## CdZn3Mg2Se2Te4 (C2)
HSE06 results
remark: doubtful: it includes the strain energy of another functional's geometry
mixing enthalpy with respect to Imm2 MgZn2SeTe2 and Imm2 MgCd2SeTe2: 4.818 meV per atom